Calculated properties

r²SCAN+rVV10 run on bcc Mo (110) on top of zircon-type HfSiO4 (110) (remark: this method failed a lab check: work of separation) finished: work of separation = 1.68 J m⁻²